DFT results

KTaO3 (potassium tantalum oxide) (Pm-3m), cubic perovskite structure, stretched along [111] with the remaining stresses relaxed to zero
functional: r²SCAN
remark: run without spin, though a magnetic state lies lower at the highest stress; past the first instability in r2SCAN
length of the most stretched K–O bond at 30% tensile strain: 3.366 angstrom
length of the most stretched K–O bond at 32.5% tensile strain: 3.416 angstrom
length of the most stretched K–O bond at 35% tensile strain: 3.466 angstrom
length of the most stretched K–O bond at 37.5% tensile strain: 3.517 angstrom
length of the most stretched K–O bond at 40% tensile strain: 3.569 angstrom
length of the most stretched K–O bond at 42.5% tensile strain: 3.620 angstrom